Calculations on orthorhombic ordered CdS0.4Te0.6 (space group Imm2) with PBE0-1/3 yield a computed band-gap energy of 2.3 eV.

Calculations on rhombohedral C2Ge5Si6Sn (space group R3m) with N12 yield a N(E) within ~0.4 eV of EF of 0.077 states/eV per atom.